Within r²SCAN+rVV10 with HSE06 band edges, antisite Sb on the As sublattice (Sb_As) in CuAu-I-type GaSb0.5As0.5 (at the allowed chemical potentials that minimize its formation energy) is found to have an energy of defect formation with the Fermi level at the gap centre of -0.04 eV.
A N dopant on a Te site (N_Te) in As2 Cu1 Ga3 Te2 [No. 115] (at the allowed chemical potentials that minimize its formation energy) was studied in r²SCAN+rVV10 with HSE06 band edges, where its energy of defect formation with the Fermi level at the gap centre equals 1.99 eV.
Within r²SCAN with HSE06 band edges, interstitial H in LaNbO4 [I41/a] (in the growth that favours it most) (remark: further charges may be stable) is found to have an energy of defect formation with the Fermi level at the gap centre of 0.99 eV.
Within r²SCAN+rVV10 with HSE06 band edges, interstitial P (P_i) in Be1 K4 P2 [No. 166] (at the allowed chemical potentials that minimize its formation energy) (remark: further charges may be stable) is found to have an energy of defect formation with the Fermi level at the gap centre of 0.79 eV.